Task: estimate the WC result for ceria (CeO2) (remark: doubtful).
Answer: conduction-band effective mass 2.90 m0

Q: What does DFT-PBEsol give for CaMg2C3N6 (C2/m)?
A: The atomic volume is 11.9 Å³ per atom.